DFT results

compound  symmetry  system  functional  remark  surface energy [J/m2]
LaNb2Al4 (100) surface  I4/mmm, #139  film thickness 10.5 Å  HSE06  doubtful: it includes the strain energy of another functional's geometry  1.66
Ce2Pd2Cd (100) surface  P4/mbm, #127  film thickness 3.8 Å  PBEsol  -  1.35
B4PAs2Sb (11-20) surface  R3m, #160  film thickness 5.1 Å  r2SCAN  -  1.43
Ta2Co2Al  P4/mbm  (100) surface, 10.2 Å film  AM05  doubtful: it includes the strain energy of another functional's geometry  3.06
YbCd2 (10-10) surface  P63/mmc, #194  film thickness 15.4 Å  r2SCAN  -  0.83
Ta3V3Rh2  R32  (10-10) surface, 8.0 Å film  optB88-vdW  doubtful: it includes the strain energy of another functional's geometry  3.00
CuBSSe (010) surface  Cc, #9  film thickness 3.6 Å  PET-OMAD-S (machine-learned potential)  -  0.29
ordered PbSe0.4Te0.6 (100) surface  Immm, #71  film thickness 4.4 Å  r2SCAN  doubtful: the cells may differ in a second way, such as a distortion that only some of them made, so their differences needn't come from the stated change  0.22